Calculated properties

We ran r²SCAN+rVV10 on the (113) facet of tetragonal YZrRu₂ (#123) and found that its γ_surf is 2.4 J m⁻².

We ran r²SCAN+rVV10 on the (0001) facet of rhombohedral InGe₆Te₈ (#148) and found that its γ_surf is 0.2 J m⁻².

We ran r²SCAN+rVV10 on the (201) facet of monoclinic Zr₂₄P₈H (#3) and found that its γ_surf is 2.1 J m⁻².

We ran r2SCAN on the (111̄) facet of monoclinic CuCd₂AlS₄ (#8) and found that its γ_surf is 0.4 J m⁻².

When the (010) facet of orthorhombic Tb₃Pt₂Si₃ (#63) is calculated with r2SCAN, the γ_surf is 1.1 J m⁻².

We ran r2SCAN on the (0001) surface of Na8Si7O18 (R-3m) (remark: may be polar) and found that its γ_surf is 1.5 J m⁻².

When the (213̄1) facet of rhombohedral Hf₂Mn₃Ni (#166) is calculated with r2SCAN, the γ_surf is 2.3 J m⁻².

We ran r2SCAN on the (100) facet of orthorhombic diarsenic pentaselenide (#43) and found that its γ_surf is 0.2 J m⁻².

When the (213̄0) facet of hexagonal Ta₆Ga₅ (#194) is calculated with r2SCAN, the γ_surf is 2.3 J m⁻².

We ran r2SCAN on the (001) facet of alpha-manganomanganic oxide and found that its γ_surf is 0.9 J m⁻².

We ran optB86b-vdW on the (100) facet of monoclinic titanium tritelluride (#11) and found that its γ_surf is 0.3 J m⁻².

When the (012) surface of Zr15MoO32 (P1) is calculated with r2SCAN (remark: may be polar), the γ_surf is 1.3 J m⁻².

We ran r2SCAN on the (312̄) facet of monoclinic Co₇Al₃ (#12) and found that its γ_surf is 2.2 J m⁻².

We ran r²SCAN+rVV10 on the (110) facet of orthorhombic LiPbInO₄ (#74) and found that its γ_surf is 1.0 J m⁻².

We ran r2SCAN on the (0001) facet of hexagonal InNbS₂ (#187) and found that its γ_surf is 0.2 J m⁻².

When the (102) facet of Magnéli phase V₆O₁₁ is calculated with r²SCAN+rVV10, the γ_surf is 1.4 J m⁻².